Calculated properties

Crystal	Space group	Method	Volume [Å³/atom]
PtPd5	C2/m	EAM (force field)	14.6